First-principles data

At the AM05 level, L12 VPd3 (+1% (001) biaxial strain, out-of-plane dimension fixed) shows a density of states within about 0.2 eV of the Fermi level of 1.187 states/eV per atom, a spin polarisation near the Fermi level of 88.89 %, a largest spin moment on one atom of 1.303 μB, an energy relative to the unstrained cell of 3.832 meV/atom and a mean in-plane stress, positive in tension of 4.407 GPa.
At the PBEsol level, Fe3Co4Sn (P4/mmm) shows a density of states within about 0.2 eV of the Fermi level of 0.900 states/eV per atom, a spin polarisation near the Fermi level of -59.51 %, a largest spin moment on one atom of 2.770 μB, a magnetocrystalline anisotropy (positive for an easy axis) of -0.013 meV/atom, a magnetocrystalline anisotropy per volume (positive for an easy axis) of -0.174 MJ/m³ and an orbital moment of the most magnetic element of 0.061 μB.
At the r2SCAN level, Co3CuNi4 (Cm) (biaxially strained by -1.5% in the (001) plane) shows a density of states within about 0.2 eV of the Fermi level of 0.884 states/eV per atom, a spin polarisation near the Fermi level of -69.24 %, a largest spin moment on one atom of 1.990 μB, an energy relative to the unstrained cell of 6.839 meV/atom and a mean in-plane stress, positive in tension of -7.060 GPa.
At the PBEsol level, Ba2Pt2Pd2P3 (I-4m2) shows a density of states within about 0.2 eV of the Fermi level of 0.451 states/eV per atom.
According to WC+SOC, a two-dimensional (2D) nanosheet of Re2S2SeTe has a density of states within about 0.2 eV of the Fermi level of 0.332 states/eV per atom.
At the r²SCAN+rVV10 level, WMo6 (I4/mmm) (remark: doubtful) shows a density of states within about 0.2 eV of the Fermi level of 0.505 states/eV per atom.
According to PBEsol+SOC, Na2LiFeH6 (P-3m1) has a density of states within about 0.2 eV of the Fermi level of 0.590 states/eV per atom, a largest spin moment on one atom of 1.082 μB and a largest orbital moment on one atom, in size of 0.258 μB.
According to r2SCAN, SnGeS3 (P-31m) (at the lattice parameters of SnGeSe3) has a density of states within about 0.2 eV of the Fermi level of 0.558 states/eV per atom.
At the r2SCAN level, Al3Mo2Cu (P4/mmm) shows a density of states within about 0.2 eV of the Fermi level of 0.492 states/eV per atom, a shear modulus (Hill average) of 60.10 GPa, a Young's modulus (Hill average) of 158.9 GPa, an elastic constant C11 of 189.2 GPa, an elastic constant C12 of 140.4 GPa and an elastic constant C13 of 96.59 GPa.
At the HSE06 level, Al5NAs2Sb2 (R3m) shows a density of states within about 0.2 eV of the Fermi level of 0.066 states/eV per atom.
At the PBEsol level, B11 TiAu (biaxially strained by +1% in the (001) plane) shows a density of states within about 0.2 eV of the Fermi level of 0.526 states/eV per atom, a mean Fermi velocity of 3.920 10⁵ m/s, an energy relative to the unstrained cell of 1.890 meV/atom and a mean in-plane stress, positive in tension of 1.921 GPa.
At the PBEsol+SOC level, VRuCoAg (Pmmm) (remark: doubtful) shows a density of states within about 0.2 eV of the Fermi level of 0.856 states/eV per atom, a largest spin moment on one atom of 1.265 μB and a largest orbital moment on one atom, in size of 0.098 μB.